Computed values

[HSE06] Ag2Be17S18 (space group P-4m2): calculated VBM–CBM gap = 1.8 eV
[r2SCAN] LiCa2NiN2 (space group Pmmm, No. 47): volume per atom = 15 Å³/atom
[r2SCAN] Tc5Si3(041) slab (space group Pbam, No. 55): electron work function = 4.7 eV
[r2SCAN+rVV10] KBa2Ag3Te6 (space group Pmmn, No. 59): ρ = 6.34 g/cm³, decomposition energy (negative if stable) = -15 meV per atom, E_coh = 3.45 eV/atom, density of states at the Fermi energy = 0.09 per eV per atom
[r2SCAN] CaTh3P4 (space group Pm-3m): magnetic moment = 0.0 Bohr magnetons per atom
[HSE06] ordered In0.2Ga0.8S (space group Pnnm, No. 58): calculated smallest direct band-gap energy Eg,dir = 2.48 eV
[r2SCAN] NiGe2(211) slab (space group Fm-3m, No. 225), spin polarisation off: electron work function = 4.7 eV
[r2SCAN+U] Rb2Ni2Cr3O12 (space group P213), temperature: 300: Γ_4ph/Γ_total of heat-carrying phonons at room temperature (r2SCAN+U, BTE) = 24.6 %, MFP above which phonons contribute half of κL at room temperature from the Boltzmann transport equation with r²SCAN+U = 15.2 nm